Calculated properties

Calculations on palladium on the antimony site in antimonselite (antimony triselenide) (on the 4c site with 5 Se neighbours at a mean 2.84 Å) with HSE06 yield a closest palladium–selenium distance, charge state +1 of 2.41 angstrom, an off-center distance of the Pd dopant, charge state +1 of 0.31 angstrom, a closest palladium–selenium distance, charge state 0 of 2.51 angstrom, an off-center distance of the Pd dopant, charge state 0 of 0.32 angstrom, a closest palladium–selenium distance, charge state -1 of 2.50 angstrom and an off-center distance of the Pd dopant, charge state -1 of 0.14 angstrom.